DFT results

- gas-phase dissociation BCl(NMe2) → BCl + NMe2: r2SCAN-D4//ωB97X-D3(BJ) (remark: not checked against measurements) BDE(0 K) 3.86 eV
- the gas-phase dissociation RuCpCl(CO)2 → RuCl(CO)2 + Cp: r2SCAN-D4//ωB97X-D3(BJ) (remark: not checked against measurements) BDE(0 K) 3.23 eV